Simulation summary

At the DFT (r2SCAN) level, GdTa3O9 (space group C2/m) shows an average phonon frequency of the Gd atoms of 124 1/cm, an average phonon frequency of the Ta atoms of 182 1/cm and an average phonon frequency of the O atoms of 459 1/cm.
According to DFT (r2SCAN), DyCuOSe (space group P4/nmm) has an average phonon frequency of the Dy atoms of 131 1/cm, an average phonon frequency of the Cu atoms of 93 1/cm, an average phonon frequency of the O atoms of 447 1/cm and an average phonon frequency of the Se atoms of 141 1/cm.
According to r2SCAN+U, norrishite (K0.5Li0.5MnSi2O6) has an average phonon frequency of the K atoms of 90 1/cm, an average phonon frequency of the Li atoms of 345 1/cm, an average phonon frequency of the Mn atoms of 279 1/cm, an average phonon frequency of the Si atoms of 595 1/cm and an average phonon frequency of the O atoms of 511 1/cm.
At the DFT (r2SCAN) level, MgSn(PO4)2 (space group C2/m) shows an average phonon frequency of the Mg atoms of 288 1/cm, an average phonon frequency of the Sn atoms of 206 1/cm, an average phonon frequency of the P atoms of 650 1/cm and an average phonon frequency of the O atoms of 532 1/cm.
At the r2SCAN+rVV10 level, r-boron nitride (space group R3m) shows an average phonon frequency of the B atoms of 908 1/cm and an average phonon frequency of the N atoms of 774 1/cm.
At the DFT (r2SCAN) level, Bi2OS2 (space group Cmc21) shows an average phonon frequency of the Bi atoms of 82 1/cm, an average phonon frequency of the O atoms of 335 1/cm and an average phonon frequency of the S atoms of 196 1/cm.
At the r2SCAN+rVV10 level, AgGa2AsSe2 (space group I-4m2) shows an average phonon frequency of the Ag atoms of 75 1/cm, an average phonon frequency of the Ga atoms of 174 1/cm, an average phonon frequency of the As atoms of 192 1/cm and an average phonon frequency of the Se atoms of 152 1/cm.
At the DFT (r2SCAN) level, MgP4 (space group P21/c) shows an average phonon frequency of the Mg atoms of 217 1/cm and an average phonon frequency of the P atoms of 303 1/cm.
At the DFT (r2SCAN) level, PtSnSe (space group Pca21) shows an average phonon frequency of the Pt atoms of 126 1/cm, an average phonon frequency of the Sn atoms of 150 1/cm and an average phonon frequency of the Se atoms of 175 1/cm.
According to r2SCAN+rVV10, BaSrAuAs (space group F-43m) has an average phonon frequency of the Ba atoms of 86 1/cm, an average phonon frequency of the Sr atoms of 94 1/cm, an average phonon frequency of the Au atoms of 47 1/cm and an average phonon frequency of the As atoms of 111 1/cm.
According to r2SCAN+U, Li3Ni2SbO6 (space group C2/m) has an average phonon frequency of the Li atoms of 311 1/cm, an average phonon frequency of the Ni atoms of 235 1/cm, an average phonon frequency of the Sb atoms of 243 1/cm and an average phonon frequency of the O atoms of 442 1/cm.
According to DFT (r2SCAN), SrPdSn3 (space group I4mm) has an average phonon frequency of the Sr atoms of 81 1/cm, an average phonon frequency of the Pd atoms of 123 1/cm and an average phonon frequency of the Sn atoms of 106 1/cm.
According to DFT (r2SCAN), CaCuGeO4·H2O (space group P2_1/c) has an average phonon frequency of the Ca atoms of 228 1/cm, an average phonon frequency of the Cu atoms of 218 1/cm, an average phonon frequency of the Ge atoms of 294 1/cm, an average phonon frequency of the O atoms of 444 1/cm and an average phonon frequency of the H atoms of 1670 1/cm.
At the DFT (r2SCAN) level, Ba2AgTeO6 (space group I4/m) shows an average phonon frequency of the Ag atoms of 145 1/cm, an average phonon frequency of the Ba atoms of 100 1/cm, an average phonon frequency of the Te atoms of 243 1/cm and an average phonon frequency of the O atoms of 369 1/cm.
At the DFT (r2SCAN) level, Nd2Cu2Cd (space group Cmmm) shows an average phonon frequency of the Nd atoms of 83 1/cm, an average phonon frequency of the Cu atoms of 129 1/cm and an average phonon frequency of the Cd atoms of 77 1/cm.
According to r2SCAN+rVV10, Si2Se (space group Cmcm) has an average phonon wavenumber of 274 1/cm, a Debye temperature from the mean phonon frequency of 526 K, a width of the widest forbidden frequency range between phonon bands of 0 1/cm, a ZPE of 51.0 meV per atom and a heat capacity per unit mass at constant volume and 298 K of 0.465 J/(g K).
At the DFT (r2SCAN) level, Ca3Ga2P4 (space group C2/c) shows an average phonon frequency of the Ca atoms of 164 1/cm, an average phonon frequency of the Ga atoms of 168 1/cm and an average phonon frequency of the P atoms of 253 1/cm.
According to DFT (r2SCAN), silver fluorosilicate (space group C2/m) has an average phonon frequency of the Ag atoms of 76 1/cm, an average phonon frequency of the Si atoms of 549 1/cm and an average phonon frequency of the F atoms of 340 1/cm.
At the r2SCAN+U level, SrMgCoF6 (space group P-31c) shows an average phonon frequency of the Sr atoms of 137 1/cm, an average phonon frequency of the Mg atoms of 352 1/cm, an average phonon frequency of the Co atoms of 221 1/cm and an average phonon frequency of the F atoms of 279 1/cm.
At the DFT (r2SCAN) level, ScFe4Al8 (space group I4/mmm) shows an average phonon frequency of the Sc atoms of 186 1/cm, an average phonon frequency of the Fe atoms of 226 1/cm and an average phonon frequency of the Al atoms of 282 1/cm.
According to r2SCAN+rVV10, SiAsSe (space group Pnna) has an average phonon frequency of the Si atoms of 351 1/cm, an average phonon frequency of the As atoms of 169 1/cm and an average phonon frequency of the Se atoms of 144 1/cm.
At the DFT (r2SCAN) level, copper(II) hydrogen phosphate (space group R-3) shows an average phonon frequency of the Cu atoms of 205 1/cm, an average phonon frequency of the H atoms of 1632 1/cm, an average phonon frequency of the P atoms of 633 1/cm and an average phonon frequency of the O atoms of 517 1/cm.
According to r2SCAN+U, Mn2Sc2O7 (space group Fd-3m) has an average phonon frequency of the Mn atoms of 352 1/cm, an average phonon frequency of the Sc atoms of 212 1/cm and an average phonon frequency of the O atoms of 469 1/cm.
At the r2SCAN+rVV10 level, CsCuNpS3 (space group Cmcm) shows an average phonon frequency of the Cs atoms of 63 1/cm, an average phonon frequency of the Cu atoms of 129 1/cm, an average phonon frequency of the Np atoms of 107 1/cm and an average phonon frequency of the S atoms of 236 1/cm.
According to DFT (r2SCAN), SrMg2(PO4)2 (space group P-3) has an average phonon frequency of the Sr atoms of 120 1/cm, an average phonon frequency of the Mg atoms of 357 1/cm, an average phonon frequency of the P atoms of 649 1/cm and an average phonon frequency of the O atoms of 503 1/cm.
At the DFT (r2SCAN) level, vanadium aluminum carbide MAX phase shows an average phonon frequency of the V atoms of 290 1/cm, an average phonon frequency of the Al atoms of 276 1/cm and an average phonon frequency of the C atoms of 653 1/cm.
At the DFT (r2SCAN) level, RbZn(HSeO3)2Br (space group P2/c) shows an average phonon frequency of the Rb atoms of 76 1/cm, an average phonon frequency of the Zn atoms of 164 1/cm, an average phonon frequency of the H atoms of 1619 1/cm, an average phonon frequency of the Se atoms of 243 1/cm, an average phonon frequency of the Br atoms of 90 1/cm and an average phonon frequency of the O atoms of 424 1/cm.
According to DFT (r2SCAN), NiHf2S4 (space group Cm) has an average phonon wavenumber of 218 1/cm, a Debye temperature from the mean phonon frequency of 419 K, a width of the widest forbidden frequency range between phonon bands of 12 1/cm, a ZPE of 40.6 meV per atom and a heat capacity per unit mass at constant volume and 298 K of 0.288 J/(g K).
At the DFT (r2SCAN) level, TlSb4F13 (space group I-4) shows an average phonon frequency of the Tl atoms of 41 1/cm, an average phonon frequency of the Sb atoms of 149 1/cm and an average phonon frequency of the F atoms of 264 1/cm.
At the r2SCAN+rVV10 level, Ag2MnSnSe4 (space group Pmn2_1) shows an average phonon wavenumber of 127 1/cm, a Debye temperature from the mean phonon frequency of 244 K, a width of the widest forbidden frequency range between phonon bands of 12 1/cm, a ZPE of 23.6 meV per atom and a heat capacity per unit mass at constant volume and 298 K of 0.272 J/(g K).
According to DFT (r2SCAN), Cr3SnN (space group P-4m2) has an average phonon frequency of the Cr atoms of 188 1/cm, an average phonon frequency of the Sn atoms of 123 1/cm and an average phonon frequency of the N atoms of 489 1/cm.
According to DFT (r2SCAN), L12 ZrIr3 (space group Pm-3m) has an average phonon frequency of the Zr atoms of 196 1/cm and an average phonon frequency of the Ir atoms of 135 1/cm.